r2SCAN meta-GGA run on tetragonal La4In2C (I41/amd) finished: L* value = 80, CIE a* = 0.00, color parameter b* = 5, C*_ab = 5
r2SCAN meta-GGA run on rhombohedral Mg3ZrCu4 (R-3m) finished: L* value = 82, CIE a* = 0.00, color parameter b* = 1, C*_ab = 1
r2SCAN meta-GGA run on monoclinic Ca3MgCu (P21/m) finished: L* value = 90, CIE a* = -1, color parameter b* = 8, C*_ab = 8
r2SCAN meta-GGA run on monoclinic Zr6C3O2N (C2/m) finished: L* value = 83, CIE a* = -2, color parameter b* = 41, C*_ab = 41